DFT results

MACE-MPA-0 (machine-learned potential) gives ScGa3Al3N7 in Cm (-1.5% uniaxial strain along [010]) an elastic strain energy of 2.008 meV per atom and a uniaxial stress (+ tensile, − compressive) of -3.730 GPa.

PET-OMat-S+D3(BJ) (machine-learned potential) predicts that BaScAuTe3 in Cmcm, No. 63 (-2.4% biaxial strain in the (001) plane, other dimensions held) has an elastic strain energy of 12.26 meV per atom and an average in-plane stress (tensile positive) of -2.987 GPa.

SevenNet-l3i5 (machine-learned potential) predicts that Fe3Ni in P2/m, No. 10 (+2% uniaxial strain along [100]) has an elastic strain energy of 3.327 meV per atom and a uniaxial stress (+ tensile, − compressive) of 4.410 GPa.

Stillinger-Weber (force field) gives Cd4Zn4Se7Te in P3m1, No. 156 (+2.25% shear strain between [11-20] and [0001]) an elastic strain energy of 0.915 meV per atom and a shear stress of 0.514 GPa.

MACE-MPA-0 (machine-learned potential) predicts that V2Rh3Pt in Cmmm (+3% shear strain between [010] and [001]) has an elastic strain energy of 4.695 meV per atom and a shear stress of 3.535 GPa.

r2SCAN+D3(BJ) predicts that GeBi6Te10 in R-3m (-3.6% biaxial strain in the (0001) plane, other dimensions held) has an elastic strain energy of 27.61 meV per atom and an average in-plane stress (tensile positive) of -3.869 GPa.

PET-OMat-S (machine-learned potential) gives Sr2FeIr4Ge3 in P-4m2, No. 115 (+1.5% uniaxial strain along [110], other dimensions held) an elastic strain energy of 2.433 meV per atom and a uniaxial stress (+ tensile, − compressive) of 2.664 GPa.

PBEsol gives CaZnSiGeN4 in I-4, No. 82 (+1% biaxial strain in the (001) plane) an elastic strain energy of 0.797 meV per atom and an average in-plane stress (tensile positive) of 1.055 GPa.

MACE-MPA-0 (machine-learned potential) gives TiFe4Ir in F-43m, No. 216 (+2.4% uniaxial strain along [001]) an elastic strain energy of 4.531 meV per atom and a uniaxial stress (+ tensile, − compressive) of 4.740 GPa.

PBEsol predicts that B20 cobalt monosilicide in P213, No. 198 (+2% uniaxial strain along [111], other dimensions held) has an elastic strain energy of 5.184 meV per atom and a uniaxial stress (+ tensile, − compressive) of 7.705 GPa.

rMS-RPBEl predicts that CuAu-ordered copper indium sulfide in P-4m2, No. 115 (+1% uniaxial strain along [110]) has an elastic strain energy of 0.201 meV per atom and a uniaxial stress (+ tensile, − compressive) of 0.454 GPa.

PBEsol gives PbS in Amm2 (+0.5% biaxial strain in the (001) plane) an elastic strain energy of 0.103 meV per atom and an average in-plane stress (tensile positive) of 0.158 GPa.

PET-OMat-S (machine-learned potential) gives Fe7Pt in Cmmm, No. 65 (-2% biaxial strain in the (010) plane) an elastic strain energy of 10.60 meV per atom and an average in-plane stress (tensile positive) of -7.152 GPa.

PBEsol predicts that Sc4Pt3Zn in P4/mmm, No. 123 (+1.6% biaxial strain in the (001) plane) (remark: doubtful) has an elastic strain energy of 4.650 meV per atom.

PET-OMAD-S (machine-learned potential) gives B11 TiAu in P4/nmm (-1.5% biaxial strain in the (110) plane) an elastic strain energy of 7.404 meV per atom and an average in-plane stress (tensile positive) of -5.029 GPa.

SevenNet-l3i5 (machine-learned potential) predicts that Ti2Rh in I4/mmm (+3% uniaxial strain along [001]) has an elastic strain energy of 2.701 meV per atom and a uniaxial stress (+ tensile, − compressive) of 1.850 GPa.